First-principles data

| formula | space group | case | theory | remark | highest local vibrational mode (LVM) frequency with only this atom allowed to move [cm⁻¹] | second-highest vibrational wavenumber from the single-atom partial Hessian (all other atoms frozen) [cm⁻¹] | Einstein wavenumber along the softest principal axis (all other atoms fixed) [cm⁻¹] |
|---|---|---|---|---|---|---|---|
| zinc-blende AlAs | F-43m | C on As's site next to a vacancy of As, charge 0, Cs symmetry, atom: the defect's C, with 4 Al as neighbours | r2SCAN meta-GGA | the defect has a further local mode, which wasn't calculated | 623 | 561 | 533 |